Simulation summary

Ni2Ir(0 0 1) slab (#139), 20.6 Å film by rVV10 => calculated energy gap 0.00 eV
NbRhAu (I4mm), (110) surface, 11.9 Å film by LDA => calculated energy gap 0.00 eV
AlZnAg2F7 weberite, point defect Hg(Ag) (8-fold site), 1 in 8 by mBEEF (remark: doubtful: it includes the strain energy of another functional's geometry) => energy of substitution 1.01 eV
W3Nb5 (#123), neutral point defect v(Nb) (site 1 of 3), 32-atom cell by r2SCAN => electronic DOS in a window of about ±0.4 eV centered on the Fermi energy 0.956 states/eV per atom
Ag4Al3 (R3), neutral Al vacancy, 28-atom cell by HSE06 => electronic DOS in a window of about ±0.4 eV centered on the Fermi energy 0.237 states/eV per atom
InGa2P2Sb (Imm2) by WC (remark: doubtful: it includes the strain energy of another functional's geometry) => formation enthalpy -0.19 eV per atom
Al4RuCoTaTi (#25) by PBEsol => electronic DOS in a window of about ±0.4 eV centered on the Fermi energy 0.661 states/eV per atom, ΔE_mix vs. P4mm TiTaCo2Al4 and P4mm TiTaRu2Al4 2.551 meV/atom
ScLi3B2O6 (#14), point defect As(O) (site 3 of 3), 1 in 24 by BLYP => total magnetic moment per cell 1.001 μB, maximum spin magnetic moment on a single atom 0.368 μB
ZnCaSe2 (#65) by PBEsol => effective mass of electrons 0.21 mₑ
Y2CI2 (#166), two-dimensional crystal, 1 layer by vdW-DF2 => electron affinity χ 4.79 eV
CdClI (#11), two-dimensional crystal, 1 layer by r2SCAN+D3(BJ)+SOC => formation enthalpy -1.12 eV per atom
PtAg3 (C2/m), (010) surface, 4.2 Å film by r2SCAN => electronic DOS in a window of about ±0.2 eV centered on the Fermi energy 0.443 states/eV per atom
dolomite-type BaB2SnO6, point defect Nb(Sn), 1 in 4 by TASK => calculated max. energy gap near E_F 3.904 eV, calculated highest occupied to lowest unoccupied eigenvalue gap 0.807 eV
Ti2AgAl3 (R-3m), Si substituting for Al, 1 in 12 by PBEsol (remark: doubtful) => total magnetic moment per cell 0.000 μB
BaMg2FeH8 (P-3m1), (10-10) surface, 7.8 Å film by LDA => electron affinity χ 2.68 eV
MnC2O6 (#148), two-dimensional crystal, 4 layers by MS-B86bl => maximum spin magnetic moment on a single atom 2.801 μB